Computed values

| Crystal | Symmetry | Case | Method | Total magnetic moment of the cell with one extra Se atom relative to the pristine cell [μB] |
|---|---|---|---|---|
| AlRuO₄ | P2₁/c | Seᵢ | r2SCAN | 1.94 |
| Ge₂AsTe₆ | C2/c | Seᵢ | r²SCAN+rVV10 | 0.00 |
| Pd₇B₃ | P6₃mc | Seᵢ | r2SCAN | 0.00 |
| Ba₂FeUO₆ | Fm3̄m | Seᵢ | r²SCAN+U | 0.00 |